Simulation summary

In6Zr5Hf (Immm) was studied in MACE-MPA-0 (machine-learned potential), where its shear modulus (Hill average) equals 48.33 GPa, its Young's modulus (Hill average) equals 125.4 GPa, its Poisson's ratio (Hill average) equals 0.297, its longitudinal speed of sound in a polycrystal equals 4.494 km/s, its transverse speed of sound in a polycrystal equals 2.415 km/s and its elastic Debye temperature equals 286.1 K.
Within GGA-PBEsol, AgCuB2Se4 (I-4) is found to have a shear modulus (Hill average) of 35.98 GPa, a Young's modulus (Hill average) of 95.55 GPa, a highest zone-centre vibration of the computed cell of 577.6 cm⁻¹, a Poisson's ratio (Hill average) of 0.328, a longitudinal speed of sound in a polycrystal of 4.845 km/s and a transverse speed of sound in a polycrystal of 2.453 km/s.
Fe2Co5Pd5 (C2/m) was studied in PET-OMat-S (machine-learned potential), where its shear modulus (Hill average) equals 64.85 GPa, its Young's modulus (Hill average) equals 169.0 GPa, its highest zone-centre vibration of the computed cell equals 236.7 cm⁻¹, its Poisson's ratio (Hill average) equals 0.303, its longitudinal speed of sound in a polycrystal equals 4.815 km/s and its transverse speed of sound in a polycrystal equals 2.558 km/s.
Within MACE-MPA-0 (machine-learned potential), Sr2RhZn (R3m) is found to have a shear modulus (Hill average) of 11.13 GPa, a Young's modulus (Hill average) of 28.71 GPa, an elastic constant C11 of 58.31 GPa, an elastic constant C12 of 28.75 GPa, an elastic constant C13 of 7.06 GPa and an elastic constant C33 of 26.90 GPa.
Zn6CdO7 (C2) was studied in GGA-PBEsol, where its shear modulus (Hill average) equals 35.08 GPa, its Young's modulus (Hill average) equals 97.04 GPa and its Poisson's ratio (Hill average) equals 0.383.
Measurements on CdSe (P63mc) find a shear modulus of 15 GPa (polycrystal, 298 K) and a Young's modulus of 42 GPa. CdSe (P42/mnm) was studied in GGA-PBEsol, where its shear modulus (Hill average) equals 9.04 GPa, its Young's modulus (Hill average) equals 25.51 GPa, its elastic constant C11 equals 50.18 GPa, its elastic constant C12 equals 44.27 GPa, its elastic constant C13 equals 42.10 GPa and its elastic constant C33 equals 82.24 GPa.
Within PET-MAD-S 1.6+D3(BJ) (machine-learned potential), SrTiF6 (R-3m) is found to have a shear modulus (Hill average) of 25.45 GPa, a Young's modulus (Hill average) of 67.94 GPa, an elastic constant C11 of 106.5 GPa, an elastic constant C12 of 64.71 GPa, an elastic constant C13 of 33.76 GPa and an elastic constant C33 of 139.2 GPa.
Within PET-MAD-S 1.6 (machine-learned potential), AgBC4N4 (P-43m) is found to have a shear modulus (Hill average) of 3.25 GPa, a Young's modulus (Hill average) of 9.51 GPa, an elastic constant C11 of 42.73 GPa, an elastic constant C12 of 41.09 GPa, an elastic constant C44 of 7.36 GPa and a Poisson's ratio (Hill average) of 0.462.